Calculated properties

crystal, space group, case, functional, remark, result
LiSbF4, "R-3m, #166", -, SevenNet-0 (machine-learned potential), without LO-TO splitting, ω_max(Γ) 417 cm⁻¹
6H-ZnS, "P63mc, #186", relaxed from P63mc, PET-MAD-S 1.6 (machine-learned potential), -, energy difference ΔE with respect to the R3m phase 0.43 meV/atom
Al2AsBi, "P-4m2, #115", -, PBE, -, ΔEf -0.15 eV/atom
Fe8Ta3Sc, "P3m1, #156", ferromagnetically ordered, r2SCAN, -, total magnetic moment per atom 1.27 μB/atom